First-principles data

double perovskite Ba2ScNbO6 [Fm-3m] by HSE06 → computed direct band gap 4.239 eV
MgLa2GeO6 [R-3] by r2SCAN → heat of formation -3.18 eV/atom
CoAl4 [I4/mmm] by HSE06 → computed energy gap 0.00 eV
SrCaMgAsSb [Cmc2_1] by PBEsol → m_e* 0.28 m0
ordered W0.5Mo0.5Si2 [P4/mmm] by r2SCAN → electron-phonon resistivity at 300 K 13.6 μΩ·cm
TiMo2Sn [Ama2] by SevenNet-0 (machine-learned potential) (remark: without LO-TO splitting) → highest phonon wavenumber at q = 0 (without LO–TO splitting) 248 1/cm
CuPbAsO4 [P-1] by PBEsol → volume per atom 15.1 Å^3/atom
ordered Sr0.5Ca0.5Se3 [P-4] by r2SCAN → frequency of the lowest Γ-point optical mode (negative values denote imaginary frequencies) 45.72 1/cm, one-third of the trace of the high-frequency dielectric tensor 8.272, polarization-averaged long-wavelength refractive index 2.876
ordered Ba0.5Sr0.5PtGe3 [Amm2], [001] axis strained uniaxially by -1% by r2SCAN+SOC → volume per atom 21.0 Å^3/atom
AgBeAs [P6_3/mmc] by PET-MAD-S 1.6 (machine-learned potential) → frequency of the lowest Γ-point optical mode (negative values denote imaginary frequencies) -61.52 1/cm
K2InF5 [P4/mmm] by r2SCAN+D3(BJ)-ATM → frequency of the lowest Γ-point optical mode (negative values denote imaginary frequencies) -62.77 1/cm, one-third of the trace of the high-frequency dielectric tensor 1.886, polarization-averaged long-wavelength refractive index 1.373, refractive index difference n_e − n_o 0.027
Ta2WB4 [Immm] by SevenNet-l3i5 (machine-learned potential) → volume per atom 10.2 Å^3/atom
ordered Ta0.5Nb0.5MoP2 [Amm2] by AM05 → computed energy gap 0.00 eV
Cu2HgSnSeS2Te [Cm] by HSE06 (remark: doubtful) → computed energy gap 0.50 eV
ordered Cs0.25Rb0.25K0.5I [P2/m] by r2SCAN → heat of formation -1.84 eV/atom
MgSn5 [P-62m], [0001] axis strained uniaxially by +2.25% by HSE06 (remark: without LO-TO splitting) → highest phonon wavenumber at q = 0 (without LO–TO splitting) 149 1/cm